A neutral V-on-Ag antisite in AgVF6 (space group P42/mcm) (32-atom cell) was studied in PBEsol, where its M_tot per cell equals 4 μB and its largest local spin magnetic moment μ_spin equals 1.254 μB.

Within AM05, a neutral Al vacancy (site 1 of 2) in Al3B2As5 (space group I-4m2) (50-atom cell) (remark: doubtful) is found to have a M_tot per cell of 0.001 μB and a largest local spin magnetic moment μ_spin of 0.000 μB.